Task: estimate the DFT (r2SCAN) result for tetragonal Nb3Ba2RbO10 (No. 123).
Answer: mean electron effective mass 0.46 electron masses

Task: estimate the DFT (r2SCAN) result for monoclinic ScCuSrS3 (No. 12).
Answer: mean electron effective mass 0.54 electron masses

Q: What does r2SCAN+U+rVV10 give for monoclinic C4H12CoO9 (No. 9)?
A: The mean electron effective mass is 45.00 electron masses.

Q: What does DFT (r2SCAN) give for trigonal RhInTeO6 (No. 163)?
A: The mean electron effective mass is 0.38 electron masses.

Task: estimate the r2SCAN+rVV10 result for In2NpBr4Cl2 (C2/m).
Answer: mean electron effective mass 8.20 electron masses

Q: What does DFT (r2SCAN) give for orthorhombic VRb5O4F2 (No. 38)?
A: The mean electron effective mass is 0.72 electron masses.

Q: What does DFT (r2SCAN) give for monoclinic GaCuLaCaO5 (No. 8)?
A: The mean electron effective mass is 1.50 electron masses.

Task: estimate the DFT (r2SCAN) result for rhombohedral TlBiSe2O8 (No. 148).
Answer: mean electron effective mass 0.88 electron masses